Simulation summary

* LuZr2N3 (P-3m1, #164), neutral N vacancy: r2SCAN change of the net moment by a vacancy 0.00 μB
* YCu2Zn9 (I4_1/amd, #141): r2SCAN bulk modulus 106 GPa
* TaTe5 (Cmcm, #63), (010) slab: vdW-DF-cx surface energy 0.18 J/m2
* Ge3Te2Se (P-3m1, #164): r2SCAN bulk modulus 56 GPa
* Y4Ge3 (I-43d, #220): revTPSS formation energy -1.00 eV/atom
* La2O(CN2)2 (C2/c, #15): HSE06 calculated least direct gap 4.74 eV, calculated band gap with spin-orbit coupling 4.52 eV
* ScRhAl (Pnma, #62): r2SCAN net magnetic moment 0.00 μB/atom
* Fe5CoGa6 (Cmmm, #65): r2SCAN net magnetic moment 0.10 μB/atom
* Y2TlTe (Cmcm, #63): r²SCANh volume 28.7 Å³/atom
* Hf3AlN (Cmcm, #63): r2SCAN elongation of the equilibrium shape 1.02, flatness of the equilibrium shape 1.043, share of the equilibrium shape on its main form of face 34 %, mean surface energy of the equilibrium shape 2.14 J/m², formation energy of a 5 nm particle -0.770 eV per atom, sphericity of the equilibrium shape 0.95
* Ba2O(SO4) (C2/m, #12): r2SCAN bulk modulus 36 GPa
* perovskite LaInO3: r²SCAN+rVV10, averaged at 300 K mean hole mass 1.33 mₑ
* ScNiGa (Pnma, #62): r2SCAN net magnetic moment 0.00 μB/atom
* CsYCdSe3 (Cmcm, #63), (010) slab: r²SCAN+rVV10 ionization energy 3.17 eV
* Rh2UO6 (P42/mnm): the study of doping limits (r²SCAN, against HSE06's band edges) n-type doping limit below the conduction-band bottom -0.034 eV, p-type doping limit above the valence-band top 0.00 eV
* Sr2Ag6In (Cmcm, #63): r2SCAN net magnetic moment 0.00 μB/atom